Simulation summary

PbCrSeO6 (C2) / r²SCAN / EFG Vzz (Se) 5.90 ×10²¹ V/m² / EFG asymmetry parameter η at the Se site 0.15